DFT results

SiH2(NHtBu)2 adsorbed on α-cristobalite SiO2(101) with 4.9 single silanols per nm², molecular adsorption, coverage 0.61 nm⁻² by r2SCAN+rVV10 -> shortest hydrogen bond (O-H···N, from the surface's H to the acceptor) 1.72 Å, largest change in Si-N bond length on adsorption 0.038 Å, largest change in C-N bond length on adsorption 0.026 Å, largest change in Si-H bond length on adsorption -0.018 Å
InGaZnO4 in the amorphous phase, Zn atom (bonded to 4 O; 3.31 Å from the defect) at an O vacancy holding one H (charge +1; as H on metal; the missing O was bonded to 1 In and 2 Ga; nearest metals Ga at 1.9 Å, Ga at 2.1 Å, In at 2.3 Å, Zn at 2.8 Å and Zn at 3.1 Å) by LAK on r2SCAN geometries (remark: such values missed their lab check; a learned potential made the glass; includes a lasting rearrangement of the glass) -> quadrupole coupling C_Q of ⁶⁷Zn 25.6 MHz
BaNi2Ge2 (I4/mmm), structure optimized with r2SCAN by HSE06 + Boltzmann transport with a constant mean free path (remark: the same calculation in r2SCAN missed its lab check; so anisotropic that a polycrystal's value can lie far from the mean) -> ordinary weak-field Hall coefficient at 295 K (negative if electron-like) (field along a) 1.80 ×10⁻¹⁰ m³/C, ordinary weak-field Hall coefficient at 295 K (negative if electron-like) (field along c) 0.118 ×10⁻¹⁰ m³/C, ordinary weak-field Hall coefficient at 295 K (negative if electron-like) (averaged over directions) 1.24 ×10⁻¹⁰ m³/C
decomposition of adsorbed CH2C(C)CCHCHC to adsorbed CCHCHC and adsorbed CH2CC on the Ru(0001) surface by rev-vdW-DF2 (remark: not checked against measurements) -> reaction energy (each species adsorbed separately) -0.33 eV